DFT results

In₀.₅₆₂₅Ga₀.₄₃₇₅P/In₀.₁₈₇₅Al₀.₈₁₂₅As₀.₆₂₅P₀.₃₇₅ interface, (001) orientation, at the in-plane lattice constant of In₀.₅₆₂₅Ga₀.₄₃₇₅P
functional: HSE06+SOC
conduction band step from the first layer to the second layer: 0.067 eV
valence band step from the second layer to the first layer: 0.109 eV
calculated band gap E_g of the first layer: 1.816 eV
calculated band gap E_g of the second layer: 1.992 eV